## Mg8RuPt2 (Immm, no. 71)
r²SCAN results
second-order elastic constant C44: 47.1 GPa
second-order elastic constant C55: 50.0 GPa
second-order elastic constant C66: 40.7 GPa

## TmAlGe (Cmcm)
r²SCAN results
unscreened Drude plasma energy: 4.34 eV
smallest principal value of unscreened ħω_p: 3.53 eV
energy of the lowest plasmon mode: 15.93 eV
solar absorptance of an opaque sample: 45 %
daylight transmission at 10 nm thickness: 21 %
width of the photon-energy range with hyperbolic dispersion: 0.00 eV